## PtSnSeS2 (space group C2/m), -2.25% equibiaxial strain in (010)
rVV10 results
remark: without LO-TO splitting
maximum zone-center phonon frequency (no LO-TO splitting): 354 cm-1